Computed values

## 4H-SiC (P63mc), In on Si's site, 4H polytype, charge 0, spin 1/2, on the hexagonal site of Si, about C1 symmetry
PBEsol on HSE06 geometries results
net spin magnetization summed over all C sites: 0.89 electrons
net spin magnetization summed over all In sites: 0.04 electrons
net spin magnetization summed over all Si sites: 0.08 electrons